Calculated properties

formula; case; theory; remark; Bader charge of the reacting O atom at the transition state [e]; Bader charge of the reacting H atom at the transition state [e]; Bader charge of the reacting Zn atom at the transition state [e]; Bader charge of the reacting C atom at the transition state [e]
α-cristobalite SiO2(101) surface with OSiMe3 and OH densities of 2.4 and 2.4 nm⁻²; reaction O-H* + ZnEt2 → O-ZnEt* + C2H6 (first ligand exchange), A_cell = 1.63 nm²; r2SCAN+rVV10; charges from the smooth valence density; -1.48; 0.45; 0.92; -0.38